PBEsol+D3(BJ) predicts that B at the Be position in SiS2-type BeI2 (10% B doping) (remark: doubtful) has a net magnetic moment of the simulation cell (spin only) of 1 μB.